ωB97M-V//ωB97X-D3(BJ) run on dissociative ionization of gas-phase MgClBr by electron impact to give MgCl⁺ + Br + 2e⁻ (remark: not checked against measurements) finished: thermochemical threshold at 0 K = 11.73 eV